DFT results

1L-MoSeS/1L-MoS₂
functional: r2SCAN+rVV10 with HSE06 band edges
conduction band offset Ec(MoSeS) − Ec(MoS₂): -0.198 eV

1L-W₀.₇₅Mo₀.₂₅S₂/1L-MoSe₂
functional: r2SCAN+rVV10 with HSE06 band edges
conduction band offset Ec(Mo₀.₂₅W₀.₇₅S₂) − Ec(MoSe₂): -0.0926 eV

1L-MoTeSe/1L-PtSeS
functional: r2SCAN+rVV10 with HSE06 band edges
conduction band offset Ec(MoTeSe) − Ec(PtSeS): 0.365 eV

1L-W₀.₇₅Mo₀.₂₅Te₂/1L-HfS₂
functional: r2SCAN+rVV10 with HSE06 band edges
remark: unreliable, as it has next to no gap
conduction band offset Ec(Mo₀.₂₅W₀.₇₅Te₂) − Ec(HfS₂): 1.15 eV

HfS3 on HfNCl
functional: r2SCAN+rVV10 with HSE06 band edges
conduction band offset Ec(HfS₃) − Ec(HfNCl): -0.515 eV

arsenene on HfNCl
functional: r2SCAN+rVV10 with HSE06 band edges
conduction band offset Ec(arsenene) − Ec(HfNCl): 0.571 eV

1L-PbO/1L-SnSe₂
functional: r2SCAN+rVV10 with HSE06 band edges
remark: unreliable, as it has next to no gap
conduction band offset Ec(PbO) − Ec(SnSe₂): 2.78 eV

Bi2Se3 on InSe
functional: r2SCAN+rVV10 with HSE06 band edges
conduction band offset Ec(Bi₂Se₃) − Ec(InSe): -1.35 eV

1L-CdCl₂/1L-PdS₂
functional: r2SCAN+rVV10 with HSE06 band edges
conduction band offset Ec(CdCl₂) − Ec(PdS₂): 0.426 eV

1L-PtTe₂/1L-MgAl₂S₄
functional: r2SCAN+rVV10 with HSE06 band edges
conduction band offset Ec(PtTe₂) − Ec(MgAl₂S₄): -0.894 eV

1L-BiI₃/1L-InSe
functional: r2SCAN+rVV10 with HSE06 band edges
conduction band offset Ec(BiI₃) − Ec(InSe): -0.544 eV

1L-SnO/1L-GaGeTe
functional: r2SCAN+rVV10 with HSE06 band edges
conduction band offset Ec(SnO) − Ec(GaGeTe): 1.58 eV